Simulation summary

Crystal & Symmetry & System & Functional & Remark & Result \\
\hline
BaV8O21 & P-1 & F on O's site, site 2i at 0.32 0.69 0.74, in the growth that favours it most & r2SCAN with HSE06 band edges & further charges may be stable & E$_f$(q = 0, E$_F$ = E$_{VBM}$) -0.07 eV \\
LaIrGa5 & P4/mmm & - & DFT-r2SCAN & - & V$_{zz}$(Ir) 2.08 ×10²¹ V/m²; Ir-site field-gradient asymmetry parameter 0.00 \\